First-principles data

| Compound | Symmetry | System | Theory | Remark | Result | observed |
|---|---|---|---|---|---|---|
| Nb1 Ru3 V1 W1 | P4mm, tetragonal | - | DFT-PBEsol | - | volume per atom 14.4 Å^3/atom | - |
| Br4 In1 Na2 Tl1 | Imma, orthorhombic | - | OFR2 | doubtful: it includes the strain energy of another functional's geometry | energy measured from that of the P2/m ordering with an unlike-pair fraction of 46% 3.200 meV per atom | - |
| Al1 In2 Pd1 Rh2 Zr3 | Amm2, orthorhombic | (001)-plane biaxial strain: -2% | PET-OMAD-S (machine-learned potential) | - | volume per atom 17.8 Å^3/atom | - |
| Sb2 Sn1 Te4 | R-3m, rhombohedral | ε_[1-100] = +0.75%, uniaxial | r2SCAN+rVV10 | - | E_strain 0.317 meV per atom; σ_uniaxial (tensile > 0) 0.421 GPa | - |
| Al4 As4 Ga1 P1 | R3m, rhombohedral | - | SCAN | - | calculated band gap E_g 1.55 eV | - |
| Br2 Cl4 Cs1 Pt1 Rb1 | I-4m2, tetragonal | - | DFT-r2SCAN | - | calculated band gap E_g 1.84 eV | - |
| Ba3 Ca1 Ge2 O8 | P-3m1, trigonal | - | rigid-ion Morse (force field) | - | volume per atom 16.4 Å^3/atom | - |
| CrC2 | P6/mmm | - | DFT-r2SCAN | not the ground state | DOS near E_F (about ±0.2 eV) 0.347 states/eV per atom; mean Fermi speed 4.263 10⁵ m/s; spin polarisation of the electronic states near the Fermi level -23.38 %; largest local spin magnetic moment μ_spin 2.266 Bohr magnetons | - |
| Al1 B2 | P6/mmm, hexagonal | ε_[1-100] = +2%, uniaxial | DFT-r2SCAN | - | c-axis length 3.268 Å; ρ 3.127 g/cm³; nearest-neighbor distance averaged over all atoms 1.951 Å; shortest center-to-vertex distance in the B coordination polyhedron 1.735 Å; longest B–neighbour distance in the first coordination sphere 1.760 Å; mean lateral strain ε_lat -0.134 % | unstrained Al1 B2 (Al1 B2 type, P6/mmm): a = 3.009, c = 3.262 Å; unstrained Al1 B2 (P6/mmm): density = 3.2 g/cm³ |
| CoNi12Ag3 | P4/mmm | - | EAM (force field) | - | volume per atom 12.4 Å^3/atom | - |
| Ga9 Mn3 Y1 | C2/m, monoclinic | ε_[001] = -1.5%, uniaxial | DFT-PBEsol | - | net magnetic moment μ 0.36 Bohr magnetons per atom | - |
| Ag1 Cu3 Sr4 | Pmm2, orthorhombic | - | DFT-r2SCAN | - | volume per atom 29.2 Å^3/atom | - |
| C1 Si2 Sn1 | Pmm2, orthorhombic | at p = 1.5 GPa | v2-sregTM | doubtful: the average over energy may be far from the value at the Fermi level itself, and can even change the other way | DOS near E_F (about ±0.2 eV) 0.403 states/eV per atom | - |
| Nb1 Ni6 Ti5 | Immm, orthorhombic | - | DFT-HSE06 | - | calculated band gap E_g 0.00 eV | - |
| Re2Co2Pd2GaAl | P-4m2 | - | PET-OMat-S (machine-learned potential) | - | enthalpy of formation 0.03 eV per atom | - |
| P1 Ti1 | I4_1md, tetragonal | - | revTPSS | - | net magnetic moment μ 0.21 Bohr magnetons per atom | - |
| F2 I2 Rb2 Sr1 | I4/mmm, tetragonal | - | PBEsol+D3 | - | volume per atom 30.1 Å^3/atom | - |
| Al1 In1 Nb1 Zr1 | P4mm, tetragonal | - | DFT-r2SCAN | - | ρ 7.032 g/cm³; nearest-neighbor distance averaged over all atoms 2.907 Å; a-axis lattice constant 3.003 Å; c-axis length 8.535 Å; average of the 12 shortest interatomic distances from the Nb site 2.975 Å | - |
| Pd2 Sn3 | P6_3/mmc, hexagonal | ε_biax = -4.5% in the (10-10) plane, all other strains zero | SevenNet-l3i5 (machine-learned potential) | - | E_strain 55.70 meV per atom; mean biaxial stress (tension positive) -10.20 GPa | - |
| Zr2PtRu3Si4 | P-4m2 | - | vdW-DF2 | - | DOS near E_F (about ±0.2 eV) 0.669 states/eV per atom | - |
| As4 Ga1 In3 | I4/mmm, tetragonal | at p = 1 GPa | DFT-PBEsol | - | DOS near E_F (about ±0.2 eV) 0.535 states/eV per atom | - |
| Bi1 La2 O4 Te2 Y1 | Amm2, orthorhombic | - | MACE-MPA-0 (machine-learned potential) | - | volume per atom 21.2 Å^3/atom | - |
| C2 Cl16 Si6 | P-1, triclinic | at p = 3 GPa | rVV10 | - | volume per atom 21.3 Å^3/atom | - |
| Cu2CdGeS4 | Aem2 | - | PET-MAD-S 1.6 (machine-learned potential) | - | Voigt–Reuss–Hill shear modulus 26.52 GPa; E_VRH 70.69 GPa; frequency of the highest optical mode at Γ in the computed cell 360.3 cm^-1; E − E(I-42m ordering) 23.71 meV per atom; Hill-averaged Poisson ratio 0.333; longitudinal sound speed in the polycrystalline material 4.792 km s⁻¹ | - |